Calculated properties

- trirutile Cr2WO6: HSE maximum phonon frequency ω_max at Γ (HSE06, no NAC) 888 cm^-1, HSE06 IIR of the most intense line 3917 km/mol per formula unit, total IR intensity per unit volume (HSE06) 130.14 km/mol per Å³, fraction of the total IR intensity in the strongest line (HSE06) 32 %, position of the strongest IR peak (HSE06) 607 cm^-1
- Mg3HgTe4 (space group P-43m): r2SCAN+rVV10, for one domain at 0 K abs(d33) 0.0 pC/N
- Al3BC3 (space group P63/mmc, hexagonal): r2SCAN with the gap of HSE06, with independent particles imaginary refractive index k of the film at 248 nm 1.00, film RI at 248 nm 3.37
- Sc5Sb4S (space group I4/mmm, tetragonal): r²SCAN magnetic moment per atom 0.00 Bohr magnetons per atom
- 3R-ZnIn2S4: strained cells' levels (r2SCAN, without spin-orbit coupling) electron deformation potential 4.7 eV
- Sc4C3 (space group I-43d, cubic): derived from AMSET without the carriers' screening of phonons (r2SCAN's bands fitted to HSE06's, with spin-orbit coupling), and from the phonons' Boltzmann equation (r2SCAN+rVV10) ZT_max (p-type, T = 900 K, κph scaled from 300 K) 0.528
- Ga4GeTe3 (space group Pm-3m, cubic): r2SCAN+rVV10 shear modulus G 28 GPa, elastic modulus 71 GPa
- CuGePS (space group Pca21, orthorhombic), temperature: 600, bands: hse06, carriers: electrons, doping: 19: r2SCAN's bands fitted to HSE06's (with spin-orbit coupling) band gap used in the calculation (HSE06 with spin-orbit coupling) 1.26 eV